Simulation summary

When hexagonal gallium(III) nitride [P6₃mc, hexagonal] (wurtzite structure, in shear on (10-10) along [-12-10], other stresses relaxed) is calculated with r²SCAN (remark: not checked against measurements), the engineering shear strain at peak shear stress is 28 %.
When cubic indium(III) phosphide [F4̄3m, cubic] (in shear on (111) along [-1-12], other stresses relaxed) is calculated with GGA-PBEsol (remark: not checked against measurements; in r2SCAN an instability sets in before the peak), the engineering shear strain at peak shear stress is 31.5 %.
We ran GGA-PBEsol on hexagonal zirconium boride [P6/mmm, hexagonal] (AlB2-type structure, in shear on (0001) along [2-1-10], other stresses relaxed) (remark: not checked against measurements; in r2SCAN an instability sets in before the peak) and found that its engineering shear strain at peak shear stress is 28 %.
When rhombohedral LN [R3c, rhombohedral] (LiNbO3-type structure, in shear on (01-12) along [0-111], other stresses relaxed) is calculated with r²SCAN (remark: not checked against measurements), the engineering shear strain at peak shear stress is 16.6 %.
When hexagonal trisilicon tetranitride [P6₃/m, hexagonal] (β-Si3N4-type structure, in shear on (11-20) along [0001], other stresses relaxed) is calculated with GGA-PBEsol (remark: not checked against measurements), the engineering shear strain at peak shear stress is 26.2 %.